When the Fe-S pair (Fe_Ga–S_N) in α-gallium mononitride (charge 0, spin 2, about Cs symmetry, nucleus: Fe with 3 N at 1.97 to 2.05 Å and 1 S at 2.29 Å, part of the defect and with the most spin) is calculated with HSE06 (remark: transition-metal guests' couplings missed their lab check; the orbital term is left out, and may be large), the ⁵⁷Fe hyperfine principal value of smallest magnitude is 2.26 MHz, the ⁵⁷Fe hyperfine principal value of intermediate magnitude is -13.9 MHz, the principal ⁵⁷Fe hyperfine coupling constant of largest magnitude is -15.7 MHz and the core contribution to A_iso(⁵⁷Fe) is -28.9 MHz.